Simulation summary

| compound | symmetry | case | functional | mass-weighted displacement ΔQ between the charge states (0/-1) [amu^½ Å] | largest displacement of an atom between the charge states (0/-1) [Å] |
|---|---|---|---|---|---|
| diamond cubic Si | Fd-3m | Ge on Si's site next to interstitial C, net spin 0 μB at charge 0 and 1 μB at charge -1 | DD-r²SCAN | 1.80 | 0.31 |